Computed values

Task: estimate the EAM (force field) result for Pt2FeW (I4/mmm).
Answer: incompressibility 235 GPa

Task: estimate the PET-MAD-S 1.6 (machine-learned potential) result for MgSrLiSiN3 (C2/m).
Answer: incompressibility 105 GPa

Task: estimate the EAM (force field) result for Ag8Ni (I4/mmm).
Answer: incompressibility 112 GPa

Task: estimate the SevenNet-0 (machine-learned potential) result for FeZr2Hf (Cmc2_1).
Answer: incompressibility 95 GPa

Q: What does hybrid DFT (HSE06) give for V2Nb (P6_3/mmc)?
A: The incompressibility is 211 GPa.

Q: What does PET-MAD-S 1.6 (machine-learned potential) give for ordered CuSe0.5Te0.5 (I-42d)?
A: The incompressibility is 72 GPa.

Q: What does rVV10 give for La4HF3Cl8 (Imm2)?
A: The incompressibility is 33 GPa.

Task: estimate the DFT (r2SCAN) result for Sn4PtIrSr2 (Amm2).
Answer: incompressibility 64 GPa

Q: What does DFT (PBEsol) give for ordered Ta0.5Nb0.5Ni (Imma)?
A: The incompressibility is 220 GPa.

Task: estimate the DFT (PBEsol) result for HgSn2S3 (I4/mmm).
Answer: incompressibility 65 GPa

Task: estimate the SevenNet-0 (machine-learned potential) result for V3K2RbCl18 (Imm2).
Answer: incompressibility 9 GPa

Q: What does DFT (PBEsol) give for Ra3BaTe4 (Pm-3m)?
A: The incompressibility is 31 GPa.